First-principles data

K2MnCl4Br2 (I4/mmm); r²SCAN; electron effective mass: 0.69 electron masses
CaRbSbI<sub>6</sub> (P312, #149); SCAN; electron effective mass: 1.15 electron masses
Mg<sub>5</sub>S<sub>2</sub>Se<sub>2</sub>Te (R3m, #160); HISS; electron effective mass: 0.25 electron masses
BiCa<sub>2</sub>SbO<sub>6</sub> (C2/m, #12); HLE17; electron effective mass: 0.55 electron masses
Mg3Cd3Se2Te4 (P3m1); LDA; electron effective mass: 0.11 electron masses
KGaO<sub>2</sub> (potassium metagallate) (I-42d, #122); LDA; electron effective mass: 0.39 electron masses
HgZr<sub>2</sub>I<sub>2</sub>Br<sub>2</sub> (C2/m, #12); HISS; electron effective mass: 0.81 electron masses
K2MgZnF6 (Fm-3m); MS0; electron effective mass: 0.53 electron masses
SnSr<sub>4</sub>Si<sub>2</sub>GeO<sub>12</sub> (P1, #1); r²SCAN; electron effective mass: 0.60 electron masses
Ga<sub>5</sub>PAsSb<sub>3</sub> (Imm2, #44); r²SCAN; electron effective mass: 0.04 electron masses
Pb2GeSSe2 (I4mm); TASK; electron effective mass: 0.31 electron masses
YIn2GaN4 (P-42m); HSE06; electron effective mass: 0.19 electron masses
Pb4Hg2Se4TeS (Cm); HSE06; electron effective mass: 0.24 electron masses
GeSi<sub>4</sub>C<sub>4</sub>Sn (I-4, #82); GGA-PBEsol; electron effective mass: 0.27 electron masses
AlIn<sub>4</sub>As<sub>2</sub>P<sub>3</sub> (Imm2, #44); r²SCAN; electron effective mass: 0.08 electron masses
AcLuSe3 (Cmcm); r2SCAN+rVV10; electron effective mass: 0.47 electron masses
CaBaSbF (P4/nmm, #129); BEEF-vdW; electron effective mass: 0.82 electron masses
B<sub>6</sub>SbP<sub>5</sub> (P31m, #157); r²SCAN (remark: doubtful); electron effective mass: 0.36 electron masses
Mg<sub>3</sub>HgTe<sub>3</sub>Se (R3m, #160); r²SCAN; electron effective mass: 0.16 electron masses
PtN<sub>2</sub>O<sub>2</sub> (R-3m, #166); LDA; electron effective mass: 2.48 electron masses
HgPbS<sub>2</sub> (C2/m, #12); HLE16; electron effective mass: 0.24 electron masses
LuHBrI (P63mc); r2SCAN+rVV10; electron effective mass: 0.70 electron masses
AgCdVSO3 (P1); r²SCAN; electron effective mass: 1.81 electron masses
Rb2Na4Ag2S3O (Pm); r²SCAN; electron effective mass: 0.58 electron masses
AlInB<sub>2</sub>N<sub>4</sub> (Pmm2, #25); HLE17; electron effective mass: 0.37 electron masses
ordered Mg<sub>0.8</sub>Zn<sub>0.2</sub>O (Immm, #71); LDA; electron effective mass: 0.34 electron masses
AuCs<sub>2</sub>Cl (Cmcm, #63); GGA-PBEsol; electron effective mass: 0.71 electron masses
Zn<sub>2</sub>Pb<sub>3</sub>Se<sub>5</sub> (C2/m, #12); r²SCAN; electron effective mass: 0.17 electron masses
ordered Mg<sub>0.5</sub>Hg<sub>0.5</sub>Te (Pmn2<sub>1</sub>, #31); LDA; electron effective mass: 0.04 electron masses
In4GaAl3As8 (P-4m2); TASK; electron effective mass: 0.11 electron masses
Zn<sub>2</sub>Ge<sub>2</sub>P<sub>2</sub>SbAs (P1, #1); GLLB-SC; electron effective mass: 0.06 electron masses
W<sub>2</sub>SeS<sub>2</sub>Te (Cm, #8); r2SCAN+rVV10; electron effective mass: 0.43 electron masses